DFT results

[r2SCAN] NbC (Fm-3m, no. 225), in tension along [111], other stresses relaxed: length of the most stretched Nb–C bond at 0% tensile strain = 2.241 Å, length of the most stretched Nb–C bond at 1% tensile strain = 2.245 Å, length of the most stretched Nb–C bond at 2.5% tensile strain = 2.251 Å, length of the most stretched Nb–C bond at 5% tensile strain = 2.262 Å, length of the most stretched Nb–C bond at 7.5% tensile strain = 2.274 Å, length of the most stretched Nb–C bond at 10% tensile strain = 2.287 Å